DFT results

According to PBEsol+DMFT at 600 K with a fixed double counting, paramagnetic, MgNi4As2 [P42/mnm] has an Eg (DMFT, paramagnetic) of 0.0 eV, an effective mass enhancement from dynamical mean-field theory of 1.38, a Sommerfeld coefficient γ per formula unit from DMFT of 12.9 mJ/(mol K²), a maximum instantaneous local moment along a single axis (DMFT) of 0.99 Bohr magnetons and a largest dynamically screened local magnetic moment along a single axis in the paramagnetic phase (DMFT) of 0.07 Bohr magnetons.
At the r2SCAN+DMFT at 600 K with a fixed double counting, paramagnetic level, Sc2FeIr5B2 [P4/mbm] shows an Eg (DMFT, paramagnetic) of 0.0 eV, a maximum instantaneous local moment along a single axis (DMFT) of 2.81 Bohr magnetons and a largest dynamically screened local magnetic moment along a single axis in the paramagnetic phase (DMFT) of 2.60 Bohr magnetons.
According to PBEsol+DMFT at 600 K with no U on the anions, paramagnetic, kagome-staircase Mn3V2O8 (double counting: following, bands: pbesol, kelvin: 600) has an Eg (DMFT, paramagnetic) of 2.46 eV, a largest dynamically screened local magnetic moment along a single axis in the paramagnetic phase (DMFT) of 4.74 Bohr magnetons and a maximum instantaneous local moment along a single axis (DMFT) of 4.76 Bohr magnetons.
At the PBEsol+DMFT at 600 K with a fixed double counting, paramagnetic level, Hf2MoIn [Fm-3m] (double counting: fixed, bands: pbesol, kelvin: 600) shows an Eg (DMFT, paramagnetic) of 0.0 eV, an effective mass enhancement from dynamical mean-field theory of 1.02, a Sommerfeld coefficient γ per formula unit from DMFT of 5.3 mJ/(mol K²), a largest dynamically screened local magnetic moment along a single axis in the paramagnetic phase (DMFT) of 0.03 Bohr magnetons and a maximum instantaneous local moment along a single axis (DMFT) of 1.60 Bohr magnetons.
According to PBEsol+DMFT at 600 K with a fixed double counting, paramagnetic, Ti2IrAl3 [P63/mmc] has an Eg (DMFT, paramagnetic) of 0.0 eV, an effective mass enhancement from dynamical mean-field theory of 1.31, a Sommerfeld coefficient γ per formula unit from DMFT of 28.4 mJ/(mol K²), a DMFT local moment μ_loc (instantaneous) of 1.669 Bohr magnetons and a DMFT persistent local moment of 0.43 Bohr magnetons.
At the r2SCAN+DMFT at 600 K with a fixed double counting, paramagnetic level, Pr2Fe2Si2C [C2/m] (remark: 4f levels left out; 4f moments left out) shows an Eg (DMFT, paramagnetic) of 0.0 eV, an effective mass enhancement from dynamical mean-field theory of 1.18, a Sommerfeld coefficient γ per formula unit from DMFT of 7.7 mJ/(mol K²), a maximum instantaneous local moment along a single axis (DMFT) of 1.72 Bohr magnetons and a largest dynamically screened local magnetic moment along a single axis in the paramagnetic phase (DMFT) of 0.15 Bohr magnetons.
According to r2SCAN+DMFT at 600 K with a fixed double counting, paramagnetic, Y2Co7B3 [P6/mmm] has an Eg (DMFT, paramagnetic) of 0.0 eV, a DMFT local moment μ_loc (instantaneous) of 1.567 Bohr magnetons and a DMFT persistent local moment of 0.82 Bohr magnetons.
At the r2SCAN+DMFT at 600 K with a fixed double counting, paramagnetic level, TiAl2 [Cmmm] shows an Eg (DMFT, paramagnetic) of 0.0 eV, an effective mass enhancement from dynamical mean-field theory of 1.15, a Sommerfeld coefficient γ per formula unit from DMFT of 2.8 mJ/(mol K²), a maximum instantaneous local moment along a single axis (DMFT) of 1.63 Bohr magnetons and a largest dynamically screened local magnetic moment along a single axis in the paramagnetic phase (DMFT) of 0.05 Bohr magnetons.
At the PBEsol+DMFT at 600 K with a fixed double counting, paramagnetic level, Co3Ni [P63/mmc] shows an Eg (DMFT, paramagnetic) of 0.0 eV, an effective mass enhancement from dynamical mean-field theory of 2.33, a Sommerfeld coefficient γ per formula unit from DMFT of 88.2 mJ/(mol K²), a maximum instantaneous local moment along a single axis (DMFT) of 1.64 Bohr magnetons and a largest dynamically screened local magnetic moment along a single axis in the paramagnetic phase (DMFT) of 0.87 Bohr magnetons.
According to r2SCAN+DMFT at 600 K with a fixed double counting, paramagnetic, Fe3Pd4Cu [P4/mmm] (double counting: fixed, kelvin: 600) has an Eg (DMFT, paramagnetic) of 0.0 eV, a largest dynamically screened local magnetic moment along a single axis in the paramagnetic phase (DMFT) of 2.83 Bohr magnetons and a maximum instantaneous local moment along a single axis (DMFT) of 2.97 Bohr magnetons.
According to r2SCAN+DMFT at 600 K with a fixed double counting, paramagnetic, Sc5Co [Cmcm] (double counting: fixed, bands: r2scan, kelvin: 600) has an Eg (DMFT, paramagnetic) of 0.0 eV, an effective mass enhancement from dynamical mean-field theory of 1.04, a Sommerfeld coefficient γ per formula unit from DMFT of 18.1 mJ/(mol K²), a DMFT persistent local moment of 0.14 Bohr magnetons and a DMFT local moment μ_loc (instantaneous) of 1.384 Bohr magnetons.
According to PBEsol+DMFT at 600 K with a fixed double counting, paramagnetic, Y3Co3Ga8 [Immm] has an Eg (DMFT, paramagnetic) of 0.0 eV, an effective mass enhancement from dynamical mean-field theory of 1.62, a Sommerfeld coefficient γ per formula unit from DMFT of 38.1 mJ/(mol K²), a maximum instantaneous local moment along a single axis (DMFT) of 1.57 Bohr magnetons and a largest dynamically screened local magnetic moment along a single axis in the paramagnetic phase (DMFT) of 0.71 Bohr magnetons.